First-principles data

Mo(N(CH3)2)4 adsorbed on Mo(110) precovered with 14.3 Si per nm², 1.75 nm² cell by rev-vdW-DF2 (remark: includes a transfer of charge that depends on the cell, and is probably overstated) => Bader charge on the adsorbate (net) 0.48 e, work function change upon adsorption, ΔΦ -1.64 eV, highest-frequency harmonic mode of the adsorbate 3015 cm⁻¹
AlMe2Cl adsorbed on Si(100)-(2×1), with one H on each dimer atom, coverage 0.85 per nm², intact by r²SCAN+rVV10 => Bader charge on the adsorbate (net, positive for electron loss) 0.00 e, shift in the local vacuum level above the surface upon adsorption 0.12 eV
SiF adsorbed on Si-terminated CoSi2(111) by rev-vdW-DF2 => Bader charge on the adsorbate (net) 0.16 e, adsorbate-induced work function change, one adsorbate per 1.12 nm² 0.11 eV, highest-frequency harmonic mode of the adsorbate 824 cm⁻¹
adsorbed CHC on Si/Ti-terminated Ti₅Si₃(0001) by rev-vdW-DF2 (remark: the program warned about an electronic state) => Bader charge on the adsorbate (net) -1.93 e, adsorbate-induced work function change, one adsorbate per 1.44 nm² 0.01 eV, highest-frequency harmonic mode of the adsorbate 2973 cm⁻¹
surface-bound N(CH₃)₂ on IrSi (011) in the b < a < c axis setting, Si-terminated by rev-vdW-DF2 => Bader charge on the adsorbate (net) -0.67 e, adsorbate-induced work function change, one adsorbate per 1.57 nm² -0.32 eV, highest-frequency harmonic mode of the adsorbate 3001 cm⁻¹
Si₂H₆ on am-SiO₂ with a surface OH concentration of 4.1×10¹⁴ cm⁻², coverage 0.69 per nm², intact by r²SCAN+rVV10 (remark: one small patch, and a learned potential made the glass; the surface is metastable, as it has a lower form; some Bader basins are ill defined) => Bader charge on the adsorbate (net, positive for electron loss) 0.04 e
cyclo[C(CH2CH3)CH2CH2CH2CHCH] adsorbed on Ru(10-11) by rev-vdW-DF2 => Bader charge on the adsorbate (net) -0.38 e, adsorbate-induced work function change, one adsorbate per 0.93 nm² -1.28 eV, highest-frequency harmonic mode of the adsorbate 3007 cm⁻¹
HCl adsorbed on Si-terminated tetragonal MoSi2(112) precovered with 3.2 CH per nm², 1.24 nm² cell by rev-vdW-DF2 => Bader charge on the adsorbate (net) -0.08 e, work function change upon adsorption, ΔΦ 0.28 eV, highest-frequency harmonic mode of the adsorbate 2491 cm⁻¹
SiH3(NMe2) adsorbed on fluorinated rutile TiO2(110), with 5.2 terminal F and 5.2 bridging F per nm², coverage 0.87 per nm², intact by r²SCAN+rVV10 (remark: the gap nearly closes, so it's sensitive to the cell and method; the surface is metastable, as it has a lower form; at best metastable, as a reacted form is lower in r2SCAN+rVV10) => Bader charge on the adsorbate (net, positive for electron loss) 0.47 e, shift in the local vacuum level above the surface upon adsorption -1.44 eV, adsorbate magnetic moment, Hirshfeld spin analysis, magnitude 0.42 μB
adsorbed TiH(NH₂) on N/Ti-terminated TiN(100) by rev-vdW-DF2 => Bader charge on the adsorbate (net) -0.08 e, adsorbate-induced work function change, one adsorbate per 1.07 nm² -0.04 eV, highest-frequency harmonic mode of the adsorbate 3435 cm⁻¹
Zr(NMe2)4 adsorbed on hydroxylated wurtzite ZnO(10-10), with 3.0 terminal OH, 3.0 bridging OH and 3.0 H2O per nm², coverage 0.75 per nm², intact by r²SCAN+rVV10 (remark: the gap nearly closes, so it's sensitive to the cell and method; at best metastable, as a reacted form is lower in r2SCAN+rVV10; a bond of the surface opens) => Bader charge on the adsorbate (net, positive for electron loss) 0.06 e, shift in the local vacuum level above the surface upon adsorption 0.38 eV
Al(CH3)2Cl2 adsorbed on Al-terminated Al3Ta(110) by rev-vdW-DF2 => Bader charge on the adsorbate (net) -0.94 e, adsorbate-induced work function change, one adsorbate per 1.4 nm² 0.36 eV, highest-frequency harmonic mode of the adsorbate 3012 cm⁻¹
(2,4-dimethylpentadienyl)(ethylcyclopentadienyl)ruthenium adsorbed on W(110), with half a layer of O in threefold hollows (2×1), coverage 0.88 per nm², intact by r²SCAN+rVV10 => Bader charge on the adsorbate (net, positive for electron loss) 0.16 e, adsorption-induced work function change -1.29 eV
Ti(CH₃CH(CH₂)CH₃)Br₃ adsorbed on a (110)-oriented, aluminum-terminated Al₃Ti substrate by rev-vdW-DF2 => Bader charge on the adsorbate (net) -1.66 e, adsorbate-induced work function change, one adsorbate per 1.4 nm² 0.03 eV, highest-frequency harmonic mode of the adsorbate 2999 cm⁻¹
atomic C adsorbed on Si-terminated C54-TiSi2(111) by rev-vdW-DF2 (remark: the surface itself rearranges) => Bader charge on the adsorbate (net) -2.50 e, adsorbate-induced work function change, one adsorbate per 1.36 nm² 0.02 eV, highest-frequency harmonic mode of the adsorbate 726 cm⁻¹
GaMe3 adsorbed on Ge(100)-(2×1), with one Cl on each dimer atom, coverage 0.78 per nm², intact by r²SCAN+rVV10 (remark: at best metastable, as a reacted form is lower in r2SCAN+rVV10) => Bader charge on the adsorbate (net, positive for electron loss) 0.00 e, shift in the local vacuum level above the surface upon adsorption 0.08 eV
octafluorocyclobutane adsorbed on bare MgO(100), coverage 0.71 per nm², intact by r²SCAN+rVV10 => Bader charge on the adsorbate (net, positive for electron loss) -0.09 e, shift in the local vacuum level above the surface upon adsorption -0.20 eV
Co(0001) with adsorbed CH₂C(O)CHC(CH₂)O by rev-vdW-DF2 => Bader charge on the adsorbate (net) -1.53 e, adsorbate-induced work function change, one adsorbate per 0.85 nm² -0.70 eV, highest-frequency harmonic mode of the adsorbate 3041 cm⁻¹
Pt(111) with adsorbed CH₃CH₂CH₂CH₂ by rev-vdW-DF2 => Bader charge on the adsorbate (net) 0.09 e, adsorbate-induced work function change, one adsorbate per 1.29 nm² -0.60 eV, highest-frequency harmonic mode of the adsorbate 3009 cm⁻¹
Ta(N(CH3)2)3(NH2) adsorbed on N-terminated ε-TaN(10-11) by rev-vdW-DF2 => Bader charge on the adsorbate (net) -0.31 e, adsorbate-induced work function change, one adsorbate per 1.96 nm² -0.88 eV, highest-frequency harmonic mode of the adsorbate 3465 cm⁻¹
TiCl₄(ads) on clean Ti(0001), coverage 0.84 per nm², intact by r²SCAN+rVV10 (remark: partly dissociated, with a bond stretched by over 18%; may include a change of the slab's magnetic state; the slab's magnetism is unchecked; the slab's magnetism is probably much exaggerated; at best metastable, as a reacted form is lower in r2SCAN+rVV10; some Bader basins are ill defined) => Bader charge on the adsorbate (net, positive for electron loss) -2.44 e
Ir(cod) adsorbed on Al/Ir-terminated IrAl(110), cod: 1,5-cyclooctadiene by rev-vdW-DF2 => Bader charge on the adsorbate (net) -0.63 e, adsorbate-induced work function change, one adsorbate per 1.02 nm² -0.94 eV, highest-frequency harmonic mode of the adsorbate 3039 cm⁻¹
SiBr₂Cl adsorbate on TaSi₂(10-12), Si-terminated by rev-vdW-DF2 (remark: some starts fell apart, so it may be short-lived) => Bader charge on the adsorbate (net) -0.53 e, adsorbate-induced work function change, one adsorbate per 1.53 nm² 0.21 eV, highest-frequency harmonic mode of the adsorbate 477 cm⁻¹
Ni(cyclo[CCHCHCHCH]) adsorbed on Al/Ni-terminated NiAl(110) precovered with 3.2 I per nm², 0.94 nm² cell by rev-vdW-DF2 => Bader charge on the adsorbate (net) -1.51 e, work function change upon adsorption, ΔΦ -0.15 eV, highest-frequency harmonic mode of the adsorbate 3097 cm⁻¹
NF₃/(2×2)-O/Ir(111) with a quarter monolayer of fcc-site O, coverage 0.98 per nm², intact by r²SCAN+rVV10 (remark: at best metastable, as a reacted form is lower in r2SCAN+rVV10) => Bader charge on the adsorbate (net, positive for electron loss) -0.05 e, adsorption-induced work function change -0.29 eV
trimethylsilyl chloride adsorbed on the bare (110) surface of In₀.₅Ga₀.₅As, coverage 0.69 per nm², intact by r²SCAN+rVV10 (remark: the alloy is an ordered stand-in) => Bader charge on the adsorbate (net, positive for electron loss) 0.01 e, shift in the local vacuum level above the surface upon adsorption -0.73 eV
Rh(Me-amd)(CO) adsorbed on Si-terminated MnP-type RhSi(011) (axes b < a < c), Me-amd: N,N'-dimethylacetamidinate by rev-vdW-DF2 => Bader charge on the adsorbate (net) -0.85 e, adsorbate-induced work function change, one adsorbate per 1.58 nm² -0.79 eV, highest-frequency harmonic mode of the adsorbate 3082 cm⁻¹
SiI₃ adsorbate on NiSi₂(111), Si-terminated by rev-vdW-DF2 (remark: some starts fell apart, so it may be short-lived) => Bader charge on the adsorbate (net) -0.20 e, adsorbate-induced work function change, one adsorbate per 1.15 nm² 0.08 eV, highest-frequency harmonic mode of the adsorbate 355 cm⁻¹
adsorbed AlCl₃F on Al/Rh-terminated RhAl(110) by rev-vdW-DF2 (remark: some starts fell apart, so it may be short-lived) => Bader charge on the adsorbate (net) -0.76 e, adsorbate-induced work function change, one adsorbate per 1.01 nm² 0.37 eV, highest-frequency harmonic mode of the adsorbate 623 cm⁻¹
SiBr adsorbate on NbSi₂(10-12), Si-terminated by rev-vdW-DF2 => Bader charge on the adsorbate (net) -0.31 e, adsorbate-induced work function change, one adsorbate per 1.53 nm² 0.07 eV, highest-frequency harmonic mode of the adsorbate 432 cm⁻¹
HfCp(NMe2)3 adsorbed on a free monolayer of MoS2, with one top S in 16 missing, coverage 0.72 per nm², intact by r²SCAN+rVV10 (remark: the gap nearly closes, so it's sensitive to the cell and method) => Bader charge on the adsorbate (net, positive for electron loss) 0.05 e, shift in the local vacuum level above the surface upon adsorption -0.33 eV
RuCpEt(CO)2 adsorbed on bare RuO2(110), coverage 0.85 per nm², intact by r²SCAN+rVV10 (remark: the slab's magnetism is unchecked; the slab's magnetism is probably much exaggerated) => Bader charge on the adsorbate (net, positive for electron loss) 0.19 e, adsorption-induced work function change -1.38 eV, adsorbate magnetic moment, Hirshfeld spin analysis, magnitude 0.00 μB